DFT results

According to HSE06, Sb on the N site in beta-silicon nitride (P63/m) (N site type: 3 × Si at mean 1.74 Å, spin polarization 0 μB at q = +4 and 1 μB at q = +3) (remark: it has rearranged away from the named sites; an unsure charge correction; such values missed their lab check) has a ΔE_rel at q = +4, initial geometry q = +3 of 0.85 eV, an electron–phonon coupling strength (Huang–Rhys factor) in charge state +4, from the geometry of charge state +3 of 26, an effective harmonic phonon energy of the q = +4 potential energy curve in the +4/+3 configuration coordinate diagram of 27 meV, a ΔE_rel at q = +3, initial geometry q = +4 of 0.89 eV, an electron–phonon coupling strength (Huang–Rhys factor) in charge state +3, from the geometry of charge state +4 of 26 and an effective harmonic phonon energy of the q = +3 potential energy curve in the +4/+3 configuration coordinate diagram of 28 meV.

At the DD-r²SCAN level, Zn on the La site in hexagonal lanthanum oxide (M_tot = 0 μ_B at q = -1, M_tot = 1 μ_B at q = -2) (remark: one charge is never the lowest (negative U); such values missed their lab check) shows a ΔE_rel at q = -1, initial geometry q = -2 of 1.68 eV.

According to HSE06, the Ca interstitial in diamond cubic silicon (Fd-3m) (M_tot = 1 μ_B at q = +1, M_tot = 2 μ_B at q = 0) (remark: the spin is unsure; depends on the cell's size; such values missed their lab check) has a ΔE_rel at q = +1, initial geometry q = 0 of 0.02 eV, an electron–phonon coupling strength (Huang–Rhys factor) in charge state +1, from the geometry of charge state 0 of 0.61, an effective harmonic phonon energy of the q = +1 potential energy curve in the +1/0 configuration coordinate diagram of 29 meV, a ΔE_rel at q = 0, initial geometry q = +1 of 0.01 eV, an electron–phonon coupling strength (Huang–Rhys factor) in charge state 0, from the geometry of charge state +1 of 0.53 and an effective harmonic phonon energy of the q = 0 potential energy curve in the +1/0 configuration coordinate diagram of 26 meV.

According to r²SCAN, Hg on Si's site in 4H-SiC (P63mc) (on the hexagonal site of Si, net spin 1 μB at charge -1 and 0 μB at charge -2) (remark: such values missed their lab check) has a ΔE_rel at q = -1, initial geometry q = -2 of 0.23 eV, an electron–phonon coupling strength (Huang–Rhys factor) in charge state -1, from the geometry of charge state -2 of 4.0, an effective harmonic phonon energy of the q = -1 potential energy curve in the -1/-2 configuration coordinate diagram of 43 meV, a ΔE_rel at q = -2, initial geometry q = -1 of 0.26 eV, an electron–phonon coupling strength (Huang–Rhys factor) in charge state -2, from the geometry of charge state -1 of 4.5 and an effective harmonic phonon energy of the q = -2 potential energy curve in the -1/-2 configuration coordinate diagram of 47 meV.

At the r²SCAN level, a silicon–oxygen divacancy in quartz (silica) (P3221) (μ_tot(q = 0) = 0 μB, μ_tot(q = -1) = 1 μB, q = -1 in a metastable atomic configuration) (remark: a lower electronic state was found; such values missed their lab check) shows a ΔE_rel at q = 0, initial geometry q = -1 of 2.35 eV and a ΔE_rel at q = -1, initial geometry q = 0 of 4.09 eV.

At the r²SCAN level, Y on the Al site in alpha-alumina (R-3c) (M_tot = 1 μ_B at q = +1, M_tot = 0 μ_B at q = 0) (remark: one charge would lose its carrier to a band; depends on the cell's size; from an extrapolated curve; such values missed their lab check) shows a ΔE_rel at q = +1, initial geometry q = 0 of 0.45 eV and an electron–phonon coupling strength (Huang–Rhys factor) in charge state +1, from the geometry of charge state 0 of 5.2.

At the r²SCAN level, Co on the Ga site in alpha-gallium nitride (M_tot = 5 μ_B at q = +1, M_tot = 4 μ_B at q = 0) (remark: such values missed their lab check) shows a ΔE_rel at q = +1, initial geometry q = 0 of 0.34 eV, an electron–phonon coupling strength (Huang–Rhys factor) in charge state +1, from the geometry of charge state 0 of 5.4, an effective harmonic phonon energy of the q = +1 potential energy curve in the +1/0 configuration coordinate diagram of 52 meV, a ΔE_rel at q = 0, initial geometry q = +1 of 0.36 eV, an electron–phonon coupling strength (Huang–Rhys factor) in charge state 0, from the geometry of charge state +1 of 5.6 and an effective harmonic phonon energy of the q = 0 potential energy curve in the +1/0 configuration coordinate diagram of 54 meV.

At the HSE06 level, a defect pair of an O vacancy and Si on the Ga site in monoclinic IGZO (P2/m) (ordered cation arrangement, at the O site with 2 Ga and 2 Zn nearest neighbours, mean distance 1.99 Å, net magnetization 1 μB in charge state +2 and 0 μB in charge state +1, metastable structure in charge state +2) (remark: one charge is never the lowest (negative U); the pair isn't bound at some charges; such values missed their lab check) shows a ΔE_rel at q = +2, initial geometry q = +1 of 1.28 eV, an electron–phonon coupling strength (Huang–Rhys factor) in charge state +2, from the geometry of charge state +1 of 62, an effective harmonic phonon energy of the q = +2 potential energy curve in the +2/+1 configuration coordinate diagram of 18 meV, a ΔE_rel at q = +1, initial geometry q = +2 of 1.17 eV, an electron–phonon coupling strength (Huang–Rhys factor) in charge state +1, from the geometry of charge state +2 of 48 and an effective harmonic phonon energy of the q = +1 potential energy curve in the +2/+1 configuration coordinate diagram of 21 meV.